First-principles data

Task: estimate the MACE-MPA-0 (machine-learned potential) result for HgZn3S4 (P3m1) (biaxial ε_∥ = +1%, (10-10) plane).
Answer: strain energy 1.450 meV atom⁻¹ and avg. in-plane stress (+ = tension) 1.059 GPa

Task: estimate the vdW-DF result for TaNbAsP (Imm2) (biaxial ε_∥ = +1.5%, (001) plane) (remark: doubtful: the average over energy may be far from the value at the Fermi level itself, and can even change the other way).
Answer: N(E) within ~0.2 eV of E_F 0.172 states/eV per atom

Task: estimate the rev-vdW-DF2 result for MoSeTe (P-6m2).
Answer: electron effective mass m* 0.71 m0

Task: estimate the GLLB-SC result for HfSiO4 (I-4m2) (+1.5% biaxial strain in the (001) plane).
Answer: theoretical lowest direct bandgap 6.987 eV